Simulation summary

crystal & symmetry & observed & theory & result \\
\hline
CaSnO$_{3}$ & No. 14 & CaSnO3 (orthorhombic perovskite): band gap 4.4 eV & HSE06 hybrid DFT & computed smallest direct gap 4.30 eV; computed E$_{g}$ (with SOC) 4.24 eV; computed lowest direct energy gap with spin–orbit effects 4.31 eV \\
Fr$_{2}$KH$_{3}$ & No. 71 & - & HSE06 hybrid DFT & computed smallest direct gap 3.14 eV; computed E$_{g}$ (with SOC) 3.05 eV; computed lowest direct energy gap with spin–orbit effects 3.10 eV \\
LiCe$_{4}$OS$_{6}$ & No. 186 & - & HSE06 hybrid DFT & computed smallest direct gap 0.10 eV \\
Mg$_{2}$InWO$_{6}$ & No. 1 & - & HSE06 hybrid DFT & computed smallest direct gap 1.42 eV \\
C$_{7}$H$_{8}$N$_{2}$O & No. 4 & - & HSE06 hybrid DFT & computed smallest direct gap 4.83 eV; computed E$_{g}$ (with SOC) 4.62 eV \\
Cs$_{3}$CeSc$_{2}$Te$_{6}$ & No. 12 & - & HSE06 hybrid DFT & computed smallest direct gap 1.90 eV \\
CaSc$_{2}$O$_{4}$ & No. 63 & - & HSE06 hybrid DFT & computed smallest direct gap 4.69 eV; computed E$_{g}$ (with SOC) 4.48 eV \\
Sr$_{3}$IO$_{6}$ & No. 148 & - & HSE06 hybrid DFT & computed smallest direct gap 2.41 eV; computed E$_{g}$ (with SOC) 1.90 eV; computed lowest direct energy gap with spin–orbit effects 2.41 eV \\
Rb$_{2}$B$_{2}$P$_{2}$S$_{9}$ & No. 31 & - & HSE06 hybrid DFT & computed smallest direct gap 3.51 eV; computed E$_{g}$ (with SOC) 3.50 eV \\
BaAg2MgV2O8 & P-3 & - & HSE06 hybrid DFT & computed smallest direct gap 4.54 eV; computed E$_{g}$ (with SOC) 4.38 eV \\
LiCa2NpSe4 & P2/m & - & HSE06 hybrid DFT & computed smallest direct gap 1.19 eV \\
TlGeSbO$_{6}$ & No. 163 & - & HSE06 hybrid DFT & computed smallest direct gap 2.33 eV; computed E$_{g}$ (with SOC) 2.26 eV; computed lowest direct energy gap with spin–orbit effects 2.33 eV \\